{"formula": "bare Si(001)-2×1 surface", "case": "reaction SiH3CH3(g) → SiH2CH3* + H* (dissociative adsorption; SiH2CH3 goes to the As atom and H to the Si atom) at the two atoms of one dimer (bare Si and bare As), cell cross-section 2.36 nm² parallel to the surface", "xc": "r2SCAN+rVV10", "R(Si-As) in the transition-state geometry, new bond [Å]": 2.83, "R(H-Si) in the transition-state geometry, new bond [Å]": 1.57, "R(Si-H) in the transition-state geometry, bond broken [Å]": 1.81, "lower bound on ν_imag at the transition state [cm^-1]": 175}